DFT results

Formula; Symmetry; Case; Theory; Heat of solution of La [eV]; Heat of solution of La at saturation [eV]; Change of volume by one atom of La [Å³]
C40 TaSi2; P6422; dilute La solute; r²SCAN; 3.04; 5.15; 20.2
Hf4ZrN5; I4/m; dilute La solute; r²SCAN; -0.20; 1.45; 11.0